| Compound | Symmetry | System | Method | Result |
|---|---|---|---|---|
| ordered PtGe0.25Si0.75 | Pm, monoclinic | - | DFT-PBE | density 12.35 g/cm³; mean distance to the nearest neighbour 2.444 Å; lattice constant a 5.708 Å; lattice constant b 3.659 Å; lattice constant c 6.035 Å; β of the conventional cell 90.19 ° |
| Cr2As (chromium arsenide) | P4/nmm, tetragonal | (001) plane strained biaxially by +2%, remaining dimensions unchanged | PET-OMat-S (machine-learned potential) | energy relative to the unstrained cell 6.208 meV/atom; mean in-plane stress, positive in tension 2.897 GPa |